At the HSE06 level, a vacancy of Ga next to interstitial H in InGaZnO4 (space group P2/m) (Ga and Zn ordered in rows, charge -1, spin 1/2, about C1 symmetry, nucleus: Ga with 5 O at 1.86 to 2.18 Å, 1.89 Å from the atom with the most spin) (remark: this charge is never the stable one; the isotropic part lacks core polarization) shows a smallest-magnitude principal value of the ⁶⁹Ga hyperfine tensor of -89.0 MHz, an intermediate-magnitude principal value of the ⁶⁹Ga hyperfine tensor of -90.0 MHz and a ⁶⁹Ga principal hyperfine coupling constant (largest in magnitude) of -92.2 MHz.

At the HSE06 level, the v<sub>N</sub> defect in wurtzite GaN (space group P6<sub>3</sub>mc) (charge 0, spin 1/2, about Cs symmetry, nucleus: Ga with 4 N at 1.94 to 1.95 Å, 5.57 Å from the atom with the most spin, mean of 4 alike) (remark: the isotropic part lacks core polarization) shows a smallest-magnitude principal value of the ⁶⁹Ga hyperfine tensor of 47.0 MHz, an intermediate-magnitude principal value of the ⁶⁹Ga hyperfine tensor of 47.2 MHz and a ⁶⁹Ga principal hyperfine coupling constant (largest in magnitude) of 53.1 MHz.